First-principles data

Q: What does ωB97M-V//ωB97X-D3(BJ) give for the gas-phase dissociative electron attachment e⁻ + C2F5 → CF3CF + F⁻ (parent molecule: pentafluoroethyl radical) (remark: not checked against measurements)?
A: The thermodynamic threshold energy at 0 K is 1.38 eV.

Q: What does B2GP-PLYP-D3(BJ)//ωB97X-D3(BJ) give for the gas-phase dissociative ionization e⁻ + Si(nPr)Cl3 → SiCl3⁺ + nPr + 2 e⁻ (remark: not checked against measurements)?
A: The thermodynamic threshold energy at 0 K is 11.67 eV.

Task: estimate the ωB97M-V//ωB97X-D3(BJ) result for the gas-phase dissociative electron attachment e⁻ + HiPr-amd → iPr-amd⁻ + H (parent molecule: N,N'-diisopropylacetamidine) (remark: not checked against measurements).
Answer: thermodynamic threshold energy at 0 K 2.17 eV

Q: What does ωB97M-V//ωB97X-D3(BJ) give for the gas-phase ion-pair formation e⁻ + As(NH2) → As⁺ + NH2⁻ + e⁻ (remark: not checked against measurements; a ground state's spin is unsure; an atom's spin-orbit lowering may be too small)?
A: The thermodynamic threshold energy at 0 K is 11.58 eV.

Task: estimate the CCSD(T)//ωB97X-D3(BJ) result for the gas-phase ion-pair formation e⁻ + BH3(SMe2) → BH2(SMe2)⁺ + H⁻ + e⁻ (remark: not checked against measurements).
Answer: thermodynamic threshold energy at 0 K 9.16 eV

Q: What does r2SCAN-D4//ωB97X-D3(BJ) give for the gas-phase dissociative ionization e⁻ + ZrF4(OH2) → ZrF3(OH2) + F⁺ + 2 e⁻ (remark: not checked against measurements)?
A: The thermodynamic threshold energy at 0 K is 24.24 eV.

Q: What does ωB97M-V//ωB97X-D3(BJ) give for the gas-phase EI fragmentation TiF4(PH3) + e⁻ → [TiF3(PH3)]⁺ + F + 2e⁻ (remark: not checked against measurements)?
A: The thermodynamic threshold energy at 0 K is 12.80 eV.

Task: estimate the PBE0-D3(BJ)//ωB97X-D3(BJ) result for the gas-phase dissociative electron attachment e⁻ + Mo(NtBu)F → Mo(NtBu)⁻ + F (remark: not checked against measurements).
Answer: thermodynamic threshold energy at 0 K 5.52 eV

Q: What does ωB97M-V//ωB97X-D3(BJ) give for the electron-induced dipolar dissociation of gaseous MoOCl into O⁻ and MoCl⁺ (remark: not checked against measurements; unsure, as CCSD(T) disagrees)?
A: The thermodynamic threshold energy at 0 K is 12.58 eV.

Q: What does r2SCAN-D4//ωB97X-D3(BJ) give for the gas-phase dissociative ionization e⁻ + CoCl2(OMe2) → CoCl(OMe2)⁺ + Cl + 2 e⁻ (remark: not checked against measurements)?
A: The thermodynamic threshold energy at 0 K is 10.99 eV.

Q: What does ωB97M-V//ωB97X-D3(BJ) give for the gas-phase dissociative ionization e⁻ + Fe(CO)4(PH3) → Fe(CO)4 + PH3⁺ + 2 e⁻ (remark: not checked against measurements; the double hybrid and the other functionals disagree; a ground state's spin is unsure)?
A: The thermodynamic threshold energy at 0 K is 10.98 eV.

Q: What does r2SCAN-D4//ωB97X-D3(BJ) give for the gas-phase ion-pair formation e⁻ + Rh(allyl)(CO)3 → Rh(CO)3⁻ + allyl⁺ + e⁻ (remark: not checked against measurements)?
A: The thermodynamic threshold energy at 0 K is 7.98 eV.

Task: estimate the ωB97M-V//ωB97X-D3(BJ) result for the gas-phase dissociative ionization e⁻ + SH(NEtMe) → S(NEtMe)⁺ + H + 2 e⁻ (remark: not checked against measurements).
Answer: thermodynamic threshold energy at 0 K 10.47 eV

Task: estimate the ωB97M-V//ωB97X-D3(BJ) result for the gas-phase dissociative ionization e⁻ + ScCl2(OiPr) → ScCl(OiPr)⁺ + Cl + 2 e⁻ (remark: not checked against measurements).
Answer: thermodynamic threshold energy at 0 K 11.48 eV

Q: What does B2GP-PLYP-D3(BJ)//ωB97X-D3(BJ) give for the gas-phase EI fragmentation CH2CN + e⁻ → [CHCN]⁺ + H + 2e⁻ (parent molecule: cyanomethyl radical) (remark: not checked against measurements; spin-contaminated)?
A: The thermodynamic threshold energy at 0 K is 15.12 eV.

Task: estimate the CCSD(T)//ωB97X-D3(BJ) result for the gas-phase EI fragmentation of SnH2(OH2) giving [SnH2]⁺ (a loose complex of fragments) + H2O + 2e⁻ (remark: not checked against measurements).
Answer: thermodynamic threshold energy at 0 K 8.19 eV

Task: estimate the ωB97M-V//ωB97X-D3(BJ) result for the gas-phase dissociative ionization e⁻ + SiF3(dmp) → SiF3 + dmp⁺ (rearranged) + 2 e⁻ (dmp: 3-dimethylaminopropyl) (remark: not checked against measurements).
Answer: thermodynamic threshold energy at 0 K 9.43 eV

Q: What does r2SCAN-D4//ωB97X-D3(BJ) give for the gas-phase dissociative ionization e⁻ + SeCl4 → SeCl3 + Cl⁺ + 2 e⁻ (remark: not checked against measurements)?
A: The thermodynamic threshold energy at 0 K is 14.90 eV.

Task: estimate the CCSD(T)//ωB97X-D3(BJ) result for the gas-phase dissociative ionization e⁻ + SiBr(NMe2) → SiBr⁺ + NMe2 + 2 e⁻ (remark: not checked against measurements).
Answer: thermodynamic threshold energy at 0 K 11.31 eV

Task: estimate the r2SCAN-D4//ωB97X-D3(BJ) result for the gas-phase dissociative electron attachment e⁻ + SbH2(OiPr) → SbH(OiPr) + H⁻ (remark: not checked against measurements).
Answer: thermodynamic threshold energy at 0 K 1.94 eV

Q: What does B2GP-PLYP-D3(BJ)//ωB97X-D3(BJ) give for the gas-phase dissociative ionization e⁻ + Ga(allyl)3 → Ga(allyl)2⁺ + allyl + 2 e⁻ (remark: not checked against measurements)?
A: The thermodynamic threshold energy at 0 K is 8.39 eV.

Task: estimate the PBE0-D3(BJ)//ωB97X-D3(BJ) result for the gas-phase ion-pair formation e⁻ + Ni(CO)2(NMe3) → Ni(CO)2⁻ + NMe3⁺ + e⁻ (remark: not checked against measurements; the double hybrid and the other functionals disagree).
Answer: thermodynamic threshold energy at 0 K 7.90 eV

Task: estimate the r2SCAN-D4//ωB97X-D3(BJ) result for dissociative electron attachment to gas-phase IrO2F yielding O⁻ and IrOF (remark: not checked against measurements).
Answer: thermodynamic threshold energy at 0 K 3.28 eV

Task: estimate the B2GP-PLYP-D3(BJ)//ωB97X-D3(BJ) result for the gas-phase reaction e + HfH2Cl → HfHCl + H⁺ + 2e (remark: not checked against measurements).
Answer: thermodynamic threshold energy at 0 K 16.70 eV